{"formula": "baddeleyite-type HfO2", "case": "H_i–H_i pair, net spin 1 μB at charge -1 and 0 μB at charge -2, in a metastable form at charge -2", "xc": "r2SCAN + one-dimensional multiphonon theory with HSE06 coupling", "remark": "one charge is never the lowest (negative U); the pair isn't bound at some charges; one vibration describes it poorly; the carrier changes its orbital on the way; the host also self-traps holes; other routes probably dominate; depends on where the coupling is taken; such values missed their lab check badly, and real capture can be far faster", "hole capture cross-section σ_p at 300 K via direct multiphonon emission, defect charge q = -2 before capture [cm²]": 6.2e-20}
{"formula": "low-density amorphous InGaZnO4 (4.75 g/cm³)", "case": "O atom (bonded to 1 In, 1 Ga and 1 Zn; 2.34 Å from the defect) at interstitial H (charge -1; as a hydroxyl; nearest metals Zn at 2.3 Å, In at 2.6 Å, In at 2.7 Å, In at 2.8 Å and Ga at 2.9 Å)", "xc": "HSE06 on r2SCAN geometries", "remark": "such values missed their lab check; a learned potential made the glass; metals trap two of the electrons, and in HSE06 such forms are almost never as stable as charge +1; includes a lasting rearrangement of the glass", "C_Q(¹⁷O) [MHz]": 3.97}
{"formula": "Al(C2H5)3F* → Al(C2H5)3* + F* on the Al-terminated RuAl(100) surface", "xc": "harmonic transition-state theory on r2SCAN+rVV10//rev-vdW-DF2", "remark": "the same calculation in rev-vdW-DF2 missed its lab check on barriers; only an estimate, as no saddle converged", "log10(k_f/s⁻¹) at 200 °C": 5.8, "log10(k_f/s⁻¹) at 300 °C": 6.6, "log10(k_f/s⁻¹) at 400 °C": 7.2, "log10 of the reverse reaction rate per site in s⁻¹ at unit coverages and 300 °C": 8.4}
{"formula": "hexagonal SiC (4H, P6₃mc) with 3.0×10²¹ Al atoms/cm³ occupying 6.25% of the C positions", "case": "periodic array of neutral dopants, site beside 4 Si (hexagonal), at the undoped r2SCAN lattice, site symmetry 3m, no spin-orbit coupling", "xc": "TASK on r2SCAN geometries", "remark": "not checked against measurements; another form is close in energy, and other methods may prefer it", "band velocity relative to the undoped band's (corrected for the array's band folding, valence band, at the level that one hole per dopant would reach)": 0.76, "surviving spectral weight of the unfolded band (VB, at the energy for 1 hole/dopant) [%]": 64, "share of the band on Al (valence band, at the level that one hole per dopant would reach) [%]": 0.2, "share of the band on the replaced atom before doping (valence band, at the level that one hole per dopant would reach) [%]": 4.6}
{"formula": "Sc-substituted polar orthorhombic ZrO2 with Sc on 6.25% of cation sites and 1.56% of the O sites vacant to compensate it", "case": "(111) film at +1% biaxial strain, one quasi-random Zr30Sc2O63 cell, single domain, axis 1 the long one and 3 along the polarization as counted from fluorite", "xc": "r²SCAN", "remark": "not checked against measurements", "piezoelectric coefficient e33 [C m⁻²]": -1.15, "piezoelectric coefficient e31 [C m⁻²]": -2.06, "piezoelectric coefficient e32 [C m⁻²]": -1.81, "piezoelectric coefficient e15 [C m⁻²]": -0.32, "piezoelectric coefficient e24 [C m⁻²]": 0.73}
{"formula": "TiSi2", "sg": "Cmcm", "case": "off-center H on Si's site, the 4c Si site whose nearest neighbor is Si at 2.38 Å", "xc": "r2SCAN + defect scattering theory", "remark": "not checked against measurements", "isotropic average of the dilute-limit defect resistivity per at.% [μΩ cm per at.%]": 27.6, "specific residual resistivity along the a axis (dilute limit) [μΩ cm per at.%]": 22.6, "specific residual resistivity along the b axis (dilute limit) [μΩ cm per at.%]": 43.9, "Δρ_0,c per at.% in the dilute limit [μΩ cm per at.%]": 16.3}
{"formula": "Al(C2H5)2Cp adsorbed on Al-terminated θ-CuAl2(001)", "xc": "detailed balance with unit sticking on rev-vdW-DF2", "remark": "this method missed its lab check on binding energies", "log₁₀ of the desorption rate coefficient in s⁻¹ at 200 °C": 8.0, "log₁₀ of the desorption rate coefficient in s⁻¹ at 300 °C": 10.1, "log₁₀ of the desorption rate coefficient in s⁻¹ at 400 °C": 11.6}
{"formula": "amorphous In-Ga-Zn-O (In:Ga:Zn = 2:3:1)", "case": "Ga atom (with a share of the trapped electrons; neighbours O at 1.87, 1.88 and 1.99 Å; nearest metal Ga at 2.65 Å; 2.61 Å from the defect) at an O vacancy holding one H (charge -1; as H on metal; the missing O was bonded to 1 In and 2 Ga; nearest metals Ga at 2.0 Å, In at 2.1 Å, Ga at 2.2 Å, Ga at 2.6 Å and Ga at 3.4 Å)", "xc": "r2SCAN ΔSCF", "remark": "not checked against measurements; a learned potential made the glass; it may ionize in a larger cell; metals trap two of the electrons, and in HSE06 such forms are almost never as stable as charge +1; without the cell's charged background, about 0.2 eV higher per unit of positive charge", "ΔBE(Ga 2p) relative to the Ga mean in the defect-free film [eV]": -0.91}
{"formula": "Si–C bond cleavage by aqueous HF2⁻ in the low-k organosilicate cluster model SiF3-CH3", "case": "2 further explicit waters, etchant at 1 mol/L, associative path", "xc": "DLPNO-CCSD(T)/CBS//B3LYP-D4 plus ωB97M-V/SMD solvation", "remark": "this method missed its lab check", "ΔG of the reactant complex vs. separated reactants (25 °C) [kJ/mol]": 28.7, "activation free energy ΔG‡ from the isolated reactants to TS1 at 25 °C (H transfer with formation of the Si-F bond) [kJ/mol]": 34.0, "Gibbs energy change from the separated reactants to the first intermediate (adduct) at 25 °C [kJ/mol]": 7.5, "relative free energy at 25 °C of the adduct formed as the second intermediate, with the sum of the isolated reactants set to zero [kJ/mol]": 50.6, "Gibbs energy of the third transition state relative to the separated reactants (Si-C breaks and H transfer, 25 °C) [kJ/mol]": 127.5, "ΔG(separated reactants → product complex) at 25 °C [kJ/mol]": -122.1}
{"formula": "reaction SiF* + H* → HF* + Si* on Si-terminated tetragonal MoSi2(112)", "xc": "harmonic transition-state theory on RPBE//rev-vdW-DF2", "log10 of the reverse reaction rate per site in s⁻¹ at unit coverages and 300 °C": 5.4}
{"formula": "gas-phase reaction of Ta(NH2) with a free electron to produce Ta and the NH2⁻ anion", "xc": "CCSD(T)//ωB97X-D3(BJ)", "remark": "not checked against measurements; an atom's spin-orbit lowering may be too small", "thermodynamic energy threshold E_thr at 0 K [eV]": 3.17}
{"formula": "Al3Sc", "sg": "Pm-3m, No. 221", "case": "migration of the He interstitial", "xc": "RPBE + harmonic transition-state theory on rescaled r2SCAN geometries and vibrations", "remark": "not checked against measurements; most of the impurity would be trapped at vacancies, so a measured diffusivity would be lower", "log10 of the diffusion coefficient in m²/s at 100 °C": -18.4, "log10 of the diffusion coefficient in m²/s at 400 °C": -12.6, "log10 of the diffusion coefficient in m²/s at 800 °C": -9.9, "apparent activation energy of the diffusion coefficient at 400 °C [eV]": 0.97, "log₁₀[D₀/(m² s⁻¹)] at 400 °C": -5.3}